* Si-terminated Mo₃Si(110) with an adlayer of Br atoms, slab area 1.35 × 10⁻¹⁴ cm² per cell: rev-vdW-DF2 (remark: the surface itself rearranges; at best metastable in rev-vdW-DF2) surface work function at 11.1 adsorbates/nm² 5.25 eV, adsorbate Bader charge, averaged over the adlayer, at 11.1 adsorbates/nm² -0.47 e
* clean Rh(111) surface, C atom (in C2H5Ga; bonded to 2 H, C and Ga) of reacted GaEt3 (split into C2H5Ga (on Rh) and 2 × C2H5 (on Rh)), coverage 1.01 × 10¹⁴ cm⁻²: r2SCAN ΔSCF on r2SCAN+rVV10 geometries (remark: its lab check passed, but had no case like this; other products may be lower) C 1s binding energy (referenced to the Fermi level, calibrated to one measured line) 283.89 eV
* Σ43 (335)[1-10] symmetric tilt grain boundary in rock-salt MgO: HSE (remark: not checked against measurements) E_GB 2.446 J/m²
* C15 Al2Ca [Fd-3m], averaged over orientations, single crystal with fully diffuse surfaces: r2SCAN + a Boltzmann size-effect model (remark: not checked against measurements; its bulk resistivity comes from a calculation that missed its lab check) ρ_film (5 nm, 295 K) 20.7 μΩ cm, ρ_film (10 nm, 295 K) 15.4 μΩ cm, ρ_film (20 nm, 295 K) 12.6 μΩ cm, ρ_film (50 nm, 295 K) 10.9 μΩ cm